Simulation summary

[HSE] germanium, substitutional Au dopant (AuGe), at the measured lattice, charge -2, spin 1/2, about Cs symmetry, nucleus: Ge with 4 Ge at 2.45 to 2.46 Å, 6.03 Å from the atom with the most spin, mean of 2 alike (remark: sensitive to the k-mesh; the isotropic part lacks core polarization): ⁷³Ge hyperfine principal value A_1 (ordered by increasing magnitude) = -14.2 MHz, intermediate-magnitude principal value of the ⁷³Ge hyperfine tensor = -14.7 MHz, principal component of A(⁷³Ge) with the largest absolute value = -20.3 MHz
[DD-PBE0 on HSE06 geometries] ZrSiO4 in I41/amd, interstitial H next to interstitial H, charge +1, spin 1/2, about C1 symmetry, nucleus: Zr with 8 O at 2.16 to 2.49 Å, with the most spin (remark: hardly checked against measurements for such a metal; this charge is never the stable one; the orbital term is left out, and may be large; the isotropic part lacks core polarization): Zr-91 spin-dipolar hyperfine constant A_dip (A∥ = A_iso + 2A_dip) = 25.4 MHz
[optB88-vdW//rev-vdW-DF2] the reaction Ni(CH2CHCH2)* → Ni(CH2CCH2)* + H* on Ni-terminated δ-Ni2Si(100) (axes b < a < c) precovered with 8.6 SiCl per nm², 1.05 nm² cell (remark: the same calculation in rev-vdW-DF2 missed its lab check on clean surfaces' barriers; the layer rearranges into a lower form than its reference; the layer has a lower arrangement that the search missed; counts from the reactant's rearranged layer; the top may be too high, as its layer is in a higher form than the reactant's; a lower path may have been missed; no saddle, and the path may rise further): top of the proposed energy profile, referenced to the adsorbed reactant = 3.46 eV
[DD-PBE0 on HSE06 geometries] aluminium nitride, Ti substituting for Al complexed with Be substituting for Al (TiAl–BeAl), charge +1, spin 1/2, about Cs symmetry, nucleus: Al with 4 N at 1.89 to 1.90 Å, 2.84 Å from the atom with the most spin: ²⁷Al quadrupolar coupling constant = 1.43 MHz, ∫(ρ↑ − ρ↓) dV over the atom's Voronoi cell = -0.003 electrons
[r²SCAN] amorphous form of Ga2O3, O atom (bonded to 3 Ga; 2.73 Å from the defect) at an O vacancy with one H 2.4 Å away (charge -1; as H on metal; the missing O was bonded to 4 Ga; the metals nearest to the vacant site are Ga at 1.2 Å, Ga at 1.5 Å, Ga at 3.2 Å, Ga at 3.4 Å and Ga at 3.4 Å) (remark: not checked against measurements; a learned potential made the glass; metals trap two of the electrons; without the cell's charged background, about 0.2 eV higher per unit of positive charge; with the core hole its sign may differ): initial-state ΔBE(O 1s) vs. the O mean in the defect-free film = -0.44 eV, initial-state O 1s core-level binding energy shift relative to the same atom in the defect-free structure = 0.02 eV
[rev-vdW-DF2] reaction W(CH3)6* → W(CH3)5* + CH3* on Si-terminated tetragonal WSi2(112) precovered with 14.5 Si per nm², in-plane cell area 1.24 nm² (remark: this method missed its lab check on clean surfaces' barriers; the search may have missed a lower arrangement of the layer; it binds differently on the clean surface): TS energy shift, covered minus clean surface, gas-referenced = 0.49 eV
[r2SCAN with a full core hole] non-crystalline Ga-Zn oxide of metal composition Ga:Zn = 5:1, O atom (neighbours Ga at 1.86 Å (which has 4 O), Ga at 1.90 Å (5 O), Ga at 2.13 Å (5 O), Zn at 2.15 Å (3 O); 3.45 Å from the defect) at an O vacancy (charge 0; the missing O was bonded to 2 Ga and 1 Zn; nearest metals Zn at 1.6 Å, Ga at 1.7 Å, Ga at 1.7 Å, Ga at 3.2 Å and Ga at 3.7 Å) (remark: such values missed their lab check; a learned potential made the glass): O K-edge NEXAFS onset shift referenced to the same atom without the defect = -0.33 eV, defect-induced shift of the same atom's O K-edge absorption centroid = 0.05 eV
[r²SCAN] low quartz (silicon(IV) oxide), Sn substituting for Si complexed with F substituting for O (SnSi–FO), M_tot = 0 μ_B at q = +1, M_tot = 1 μ_B at q = 0, metastable state at q = +1 (remark: it has rearranged away from the named sites; such barriers missed their lab check, and real ones can be far lower): classical electron-capture energy barrier from the crossing of the configuration-coordinate curves, initial charge +1 = 1.35 eV, Marcus electron-capture barrier, q = +1 = 0.49 eV, classical barrier to hole trapping by the defect in charge state 0, from configuration-coordinate curves = 0.38 eV, nonradiative hole capture barrier in the Marcus approximation, charge state 0 before capture = 0.15 eV
[r2SCAN+rVV10] β-Si3N4(0001) with surface densities of 6.0 nm⁻² for NH2 and 6.0 nm⁻² for NH, band of the Hf-N stretch of NH2 bonded to Hf (mixed with the rock of CH3 bonded to N; 2 modes per cell) at the reacting site before the step N-Hf(NH2)(NMe2)2* + NH3 → N-Hf(NH2)2(NMe2)* + HNMe2 (earlier: Hf(NMe2)4 binds at N-H and loses NMe2 as HNMe2, then NH3 replaces the grafted group's NMe2 with NH2, releasing HNMe2), in-plane cell area of 1.5 nm² (remark: such values missed their lab check in r2SCAN+rVV10; less sure, as it couples to atoms that were held): harmonic vibrational frequency of the band's lowest mode = 514 1/cm, harmonic vibrational frequency of the band's highest mode = 533 1/cm, harmonic vibrational frequency for an electric field normal to the surface = 533 1/cm, harmonic vibrational frequency (E ∥ surface) = 519 1/cm
[LAK on r2SCAN geometries] non-crystalline In-Ga oxide of metal composition In:Ga = 1:1, Ga atom (bonded to 5 O; 3.05 Å from the defect) at an O vacancy holding two H (charge +2; as one H on metal and a hydroxyl; the missing O was bonded to 3 Ga; nearest metals Ga at 1.9 Å, Ga at 2.0 Å, Ga at 2.4 Å, In at 3.3 Å and Ga at 3.3 Å) (remark: such values missed their lab check; a learned potential made the glass): C_Q(⁷¹Ga) = 18.4 MHz
[r2SCAN on r2SCAN+rVV10 geometries] bare Cu(100), intact adsorbed SiH4, coverage 0.99 per nm² (remark: at best metastable, as a reacted form is lower): work function of the adsorbate-covered surface = 4.47 eV
[r²SCAN] a-InGaZnO (In:Ga:Zn = 2:1:2), Zn atom (bonded to 3 O; to 4 O without the defect; 2.31 Å from the defect) at an O vacancy (charge 0; the missing O was bonded to 2 In and 1 Zn; nearest metals In at 1.9 Å, Zn at 2.3 Å, Zn at 2.6 Å, In at 2.7 Å and Zn at 3.2 Å) (remark: not checked against measurements; a learned potential made the glass; it may ionize in a larger cell; with the core hole its sign may differ): initial-state ΔBE(Zn 1s) vs. the Zn mean in the defect-free film = 0.21 eV, initial-state Zn 1s core-level binding energy shift relative to the same atom in the defect-free structure = 0.28 eV
[GGA-PBEsol] cubic cobalt metal in Fm-3m, #225, suspended 1.27 nm diameter [110]-oriented nanowire, 30 atoms per period (remark: not checked against measurements): excess energy with respect to bulk at 0 K = 0.577 eV/atom, excess energy normalized by the nominal surface area at 0 K = 2.84 J/m^2
[r²SCAN] gallium monoarsenide, N substituting for As complexed with Be substituting for Ga (NAs–BeGa), charge -1, C3v symmetry, local vibrational mode: the highest of 4, shared by the defect's N and Be: fraction of the mode's kinetic energy localized on the defect's N atom = 0.58, fraction of the mode's kinetic energy localized on the defect's Be atom = 0.41, angle of the mode eigenvector to a ⟨111⟩ axis at the defect's nitrogen atom = 0 degrees
[transition-state theory on RPBE] one Ta adatom at the A step of Ni(111), the step with a square microfacet (remark: the same calculation in r2SCAN+rVV10 missed its lab check on barriers; the adatom is metastable, as it's lower once it enters or rearranges the surface; only a scale, as the barrier is under 3 kT): terrace diffusion hop rate per path at 100 °C = 1.5e+11 s⁻¹, terrace diffusion hop rate per path at 250 °C = 3.4e+11 s⁻¹, terrace diffusion hop rate per path at 400 °C = 5.2e+11 s⁻¹
[r2SCAN on HSE06 geometries] α-Al2O3 in R-3c, Ga on Al's site next to Mg on Al's site, charge +2, spin 3/2, about C1 symmetry, nucleus: O with 3 Al at 1.90 to 2.00 Å, with the most spin: ¹⁷O nuclear quadrupole coupling e²Qq/h = -10.8 MHz, ∫(ρ↑ − ρ↓) dV over the atom's Voronoi cell = 0.722 electrons
[PBEsol on rescaled r2SCAN geometries] cubic molybdenum in Im-3m, #229, pair of O atoms occupying interstitial sites, supercell: 108 sites, separation: 2.45 Å, shared host neighbors: none, Mo neighbors of each O: 4 (remark: not checked against measurements; the interaction reaches far, so further shells and periodic images may matter): binding energy E_b (positive values indicate an attractive interaction) = 0.868 eV
[r2SCAN+rVV10//rev-vdW-DF2] chd adsorbed on Ir(111) precovered with 3.1 acac per nm², 1.61 nm² cell, acac: acetylacetonate, chd: 1,3-cyclohexadiene (remark: the same calculation in rev-vdW-DF2 missed its lab check on clean surfaces; the layer has a lower arrangement that the search missed; the search may have missed a lower arrangement of the layer; the clean surface's cell may differ in width; it binds differently on the clean surface): adsorption energy difference from the bare surface (positive if weaker) = 2.48 eV
[ωB97M-V/SMD//B3LYP-D4] HF attack on an InCl2(H2O)-OIn(OH)2(H2O) cluster representing In2O3 with In–O bond rupture in aqueous medium, 1 M etchant, 3 more waters treated explicitly, bond from the metal to the incoming group forms first (remark: this method missed its lab check; includes the metal's uptake of water; the metal may hold too few waters; forms with a further bridge, which can be much lower, were left out): electronic energy of the pre-reaction complex with respect to the separated reactants = -140.4 kJ/mol, TS1 electronic energy relative to the free reactants (In-F bond forms) = -125.2 kJ/mol, electronic energy, with respect to the isolated reactants, of the intermediate with the bond unbroken and a new group other than H2O bound to the metal centre = -145.8 kJ/mol, ΔE(TS2, In–O cleavage) relative to separated reactants = -108.5 kJ/mol, E_el(product complex) − E_el(separated reactants) = -117.5 kJ/mol
[r²SCAN] hexagonal tantalum(III) nitride in P-6m2, #187, Pd diffusing interstitially: Bader charge on Pd in the most stable configuration = -0.80 e, Pd magnetic moment in the lowest-energy configuration = 0 μ_B, relaxation volume in the lowest-energy state = 25.4 Å³, closest Pd-N contact in the lowest-energy structure = 2.02 Å, closest Pd-Ta contact in the lowest-energy structure = 2.39 Å
[PBEsol ΔSCF on HSE06 geometries] SiO2 on GaN(1-100), N atom (bonded to 1 Si at 1.76 Å and 3 Ga at 1.92 to 2.02 Å; 2.0 Å from the defect's centre; 0.9 Å into the GaN from the interface) at a Ga dangling bond (backed by three N) (charge 0; spin moment 1 μB; 0.6 Å into the GaN from the interface) in a stack (remark: atoms' shifts narrowly missed their lab check; one small model of the interface): initial-state N 1s binding energy shift relative to the same atom in the defect-free structure = 0.09 eV, final-state term of ΔE_B(N 1s) relative to the same atom in the defect-free model = -0.15 eV
[r²SCAN] amorphous In-Ga-Zn oxide (In:Ga:Zn = 1:1:2), Zn atom (with a share of the trapped electrons; neighbours O at 1.95, 2.00 and 2.13 Å; nearest metal Zn at 2.49 Å; 1.78 Å from the defect) at an O vacancy (charge 0; the missing O was bonded to 1 In, 1 Ga and 2 Zn; nearest metals Zn at 1.8 Å, In at 1.9 Å, Zn at 1.9 Å, Ga at 2.5 Å and Zn at 3.4 Å) (remark: not checked against measurements; a learned potential made the glass; with the core hole its sign may differ): initial-state ΔBE(Zn 1s) vs. the Zn mean in the defect-free film = 0.95 eV, initial-state Zn 1s core-level binding energy shift relative to the same atom in the defect-free structure = 0.87 eV
[HSE] As on Si's site near the interface of SiO2 on Si0.75Ge0.25(001) strained to Si, at a depth of 1.2 Å in amorphous SiO2 from interface 1, 4-fold coordinated by O (remark: one site in one model; includes a wider rearrangement of the stack; this method missed its lab check): +1/0 trap level above the Si0.75Ge0.25 valence band edge = 0.32 eV, E_c − E(+1/0), Si0.75Ge0.25 = 0.59 eV, (+1/0) charge transition level above the a-SiO2 VBM = 4.14 eV, E_C − E_t (+1/0, a-SiO2) = 3.33 eV
[HSE] 3C-SiC in F-43m, Al on Si's site, net spin 1 μB at charge 0 and 0 μB at charge -1: trap level E_t − E_v (0/-1) = 0.19 eV, trap depth E_c − E_t (0/-1) = 2.04 eV [experimental value: SiC (3C, F-43m): defect level above the valence band = 257 meV (for Al, 77 K, acceptor, Si site, free-to-bound luminescence), defect level above the valence band = 250 meV (for Al, acceptor, Si site)]